Calculated properties

gaseous SiPh(OMe)3 (name: trimethoxy(phenyl)silane) was studied in G0W0@ωB97X-D3(BJ)//ωB97X-D3(BJ), where its binding energy of the occupied level numbered 7 from the HOMO, degenerate sets counted once equals 12.2 eV, its binding energy of the occupied level numbered 8 from the HOMO, degenerate sets counted once equals 12.4 eV, its binding energy of the occupied level numbered 9 from the HOMO, degenerate sets counted once equals 12.6 eV, its binding energy of the occupied level numbered 10 from the HOMO, degenerate sets counted once equals 13.8 eV, its binding energy of the occupied level numbered 11 from the HOMO, degenerate sets counted once equals 14.4 eV and its binding energy of the occupied level numbered 12 from the HOMO, degenerate sets counted once equals 15.0 eV.

Within PBEsol on rescaled r²SCAN geometries, one fluorine atom introduced into the amorphous Ru37Ta37N26 structure (in one cell, at the highest saddle of the easiest endless path, with nearby atoms Ta 2.07, Ta 2.12, Ru 2.17 Å away, without zero-point energy) (remark: not checked against measurements; a most stable site has a host atom moved to another place, and a lower one may have been missed; for H in metallic glasses such barriers are mostly above the measured ones; a learned potential made the glass) is found to have an Ea for diffusion of 2.62 eV.

Within HSE06 on r²SCAN geometries, a Zn atom (bonded to 4 O; 2.57 Å from the defect) at interstitial H (charge +1; as a hydroxyl; nearest metals Ga at 2.4 Å, Zn at 2.6 Å, Ga at 2.7 Å, Ga at 2.9 Å and Zn at 3.0 Å) in amorphous In-Ga-Zn oxide (In:Ga:Zn = 1:3:2) (remark: such values missed their lab check; a learned potential made the glass) is found to have a ⁶⁷Zn NMR quadrupolar coupling parameter C_Q of 17.0 MHz.

Within HSE06 on r²SCAN geometries, an O atom (bonded to 3 In and 1 Zn; 2.92 Å from the defect) at an O vacancy holding one H (charge -1; as H on metal; the missing O was bonded to 3 In; nearest metals In at 2.1 Å, In at 2.6 Å, In at 2.6 Å, Ga at 2.6 Å and Ga at 3.1 Å) in amorphous In-Ga-Zn oxide (In:Ga:Zn = 2:1:3) (remark: such values missed their lab check; a learned potential made the glass; the structure isn't a minimum in HSE06; it may ionize in a larger cell; metals trap two of the electrons, and in HSE06 such forms are almost never as stable as charge +1) is found to have a ¹⁷O NMR quadrupolar coupling parameter C_Q of 3.00 MHz.

A Nb atom (bonded to 5 Cl, and to O of the surface) of intact adsorbed NbCl5 on Ir(111), with a quarter layer of O in fcc hollows (2×2) (coverage 0.98 per nm²) was studied in r²SCAN on r²SCAN+rVV10 geometries (remark: partly dissociated, with a bond stretched by over 18%; at best metastable, as a reacted form is lower; a bond of the surface opens), where its Nb Bader charge (ground state) equals 2.43 e, its Bader charge on core-ionised Nb, counting the hole's positive charge equals 2.09 e and its Bader electron gain ΔN of the adsorbate in response to core ionization (overestimates the transferred charge) equals 1.03.

Within r2SCAN meta-GGA, an O atom (bonded to 3 In and 1 Ga; 1.98 Å from the defect) at interstitial H (charge +1; as a hydroxyl; nearest metals Ga at 2.2 Å, In at 2.6 Å, In at 3.0 Å, Ga at 3.1 Å and In at 3.2 Å) in amorphous In-Ga-O with In:Ga = 3:1 (remark: not checked against measurements; a learned potential made the glass; without the cell's charged background, about 0.2 eV higher per unit of positive charge; with the core hole its sign may differ) is found to have an initial-state O 1s core-level binding energy shift relative to the O average in the defect-free film of 0.14 eV and an O 1s binding energy shift in the initial-state approximation, relative to the same atom without the defect of 0.12 eV.

Within HSE06 on r²SCAN geometries, Fe_In at the In core of the 90° Shockley partial dislocation in indium phosphide (InP) (No. 216) (Burgers vector 1/6⟨112⟩, line along ⟨110⟩, glide plane (111), core structure: glide set, with the double-period reconstruction, one defect per 16.7 Å of line) (remark: not checked against measurements; includes the potential of a charged line, which depends on the cell) is found to have a core-site defect level (+1/-1) above bulk Ev of 1.24 eV.

Within HSE06 on r²SCAN geometries, a Zn atom (with a share of the trapped electrons; neighbours O at 2.05, 2.08 and 2.13 Å; nearest metal Ga at 2.60 Å; 1.84 Å from the defect) at an O vacancy (charge 0; the missing O was bonded to 2 Ga and 1 Zn; nearest metals Ga at 1.3 Å, Zn at 1.8 Å, Ga at 2.4 Å, Ga at 2.9 Å and Zn at 3.5 Å) in amorphous Ga-Zn oxide (Ga:Zn = 5:1) (remark: such values missed their lab check; a learned potential made the glass) is found to have a ⁶⁷Zn NMR quadrupolar coupling parameter C_Q of 18.0 MHz and a η (EFG) of 0.46.